Simulation summary

silicon vacancy defect on the (101) surface (Si termination) of C11b-structured WSi₂, ideal cut, lowest-energy termination by DFT-r2SCAN (remark: this method missed its lab check on pure metals' adatoms; this ideal face wouldn't be stable in equilibrium) => diffusion barrier E_m along [010] 1.12 eV, energy barrier to migration at right angles to [010] 1.50 eV
diffusion of the interstitial N along the coincidence interface of Si-terminated NiSi2(111) with Ta-terminated WC-type TaN(0001), matched at 7:12 surface cells, rotated by 10.9°, TaN strained by -1% and -1% by DFT-r2SCAN (remark: this method missed its lab check; an idealized interface) => diffusion barrier along [1̄01] 1.92 eV, diffusion barrier along [12̄1] 1.92 eV, minimum migration barrier over directions, relative to the bulk value 1.50 eV, migration barrier in the easiest direction minus the bulk's, plus the segregation energy -0.81 eV
wurtzite BeO in P63mc, Ni migration by the vacancy mechanism, path: the lowest for long-range travel within one plane, on Be's site, paired with a vacancy of Be, charge -2 by DFT-PBEsol (remark: not checked against measurements) => E_m 1.64 eV
IrAl in Pm3̄m, yttrium diffusion by exchange with a vacancy, on Ir's site, paired with a vacancy of Ir by DFT-r2SCAN (remark: not checked against measurements; the ideal crystal is unstable in this method; an upper bound; activation energies built on it missed their lab check) => migration barrier in all three dimensions 4.32 eV, highest saddle-point energy for solute jumps, relative to the most stable solute–vacancy pair 1.39 eV
diffusion of the Ta vacancy along the (0001) twin boundary in WC-type TaN by RPBE (remark: not checked against measurements) => diffusion barrier along [112̄0] 3.52 eV, diffusion barrier along [1̄100] 3.52 eV, minimum migration barrier over directions, relative to the bulk value 1.81 eV, migration barrier in the easiest direction minus the bulk's, plus the segregation energy 0.76 eV
diffusion of the pair of substitutional Cu and a vacancy on Ti sites along the Σ17 (410)[001] symmetric tilt grain boundary in rock-salt TiN by DFT-r2SCAN (remark: not checked against measurements) => diffusion barrier along [001] 2.84 eV, diffusion barrier along [14̄0] 3.48 eV, minimum migration barrier over directions, relative to the bulk value -0.06 eV, migration barrier in the easiest direction minus the bulk's, plus the segregation energy -1.59 eV
hafnium diboride (HfB₂) in P6/mmm, tungsten diffusion by exchange with a vacancy, on Hf's site, paired with a vacancy of Hf by DFT-r2SCAN (remark: not checked against measurements; a lower path may be missing; activation energies built on it missed their lab check) => barrier to migration parallel to the (001) plane 7.02 eV, highest saddle-point energy for solute jumps, relative to the most stable solute–vacancy pair 7.02 eV
diffusion of the interstitial H along the coincidence interface of C54 TiSi2(001) with Ru(0001), matched at 1:3 surface cells, rotated by 29.9°, Ru strained by 2% and 1.4%, with a the shortest axis and c the longest by RPBE (remark: the same calculation in r2SCAN missed its lab check; an idealized interface; the defect probably lies lower away from the interface) => diffusion barrier along [110] 0.37 eV, in-plane hopping barrier perpendicular to [110] 0.37 eV, minimum migration barrier over directions, relative to the bulk value -0.02 eV, migration barrier in the easiest direction minus the bulk's, plus the segregation energy -0.13 eV
NbB2 in P6/mmm, Zr migration by the vacancy mechanism, on Nb's site, paired with a vacancy of Nb by RPBE on r2SCAN geometries (remark: not checked against measurements; activation energies built on it missed their lab check) => barrier to migration parallel to the (001) plane 5.94 eV, upper bound on the migration barrier for three-dimensional diffusion 9.03 eV, highest saddle-point energy for solute jumps, relative to the most stable solute–vacancy pair 5.94 eV
hafnium(IV) carbide (HfC) in Fm3̄m, palladium diffusion by exchange with a vacancy, on C's site, paired with a vacancy of C by DFT-r2SCAN (remark: not checked against measurements; activation energies built on it missed their lab check) => migration barrier in all three dimensions 3.72 eV, highest saddle-point energy for solute jumps, relative to the most stable solute–vacancy pair 1.76 eV
wolfram (W) in Im3̄m, vacancy-mediated gold diffusion on the tungsten sublattice, path: the lowest for long-range travel by RPBE => E_m 1.80 eV
RuSi in Pm-3m, Cr migration by the vacancy mechanism, on Ru's site, paired with a vacancy of Ru by optB86b-vdW on r2SCAN geometries (remark: not checked against measurements; an upper bound; sensitive to the numerical settings; activation energies built on it missed their lab check) => migration barrier in all three dimensions 3.39 eV, highest saddle-point energy for solute jumps, relative to the most stable solute–vacancy pair 3.11 eV
rhodium monosilicide (RhSi) in Pnma, palladium diffusion by exchange with a vacancy, on Si's site, paired with a vacancy of Si, axes b < a < c by optB86b-vdW on r2SCAN geometries (remark: not checked against measurements; activation energies built on it missed their lab check) => diffusion barrier along [010] 0.60 eV, upper bound on the migration barrier for three-dimensional diffusion 1.80 eV, highest saddle-point energy for solute jumps, relative to the most stable solute–vacancy pair 0.05 eV
platinum dialuminide (PtAl₂) in Fm3̄m, aluminum vacancy (V_Al) diffusion, self-diffusion by optB86b-vdW on r2SCAN geometries (remark: not checked against measurements; activation energies built on it missed their lab check) => migration barrier in all three dimensions 0.93 eV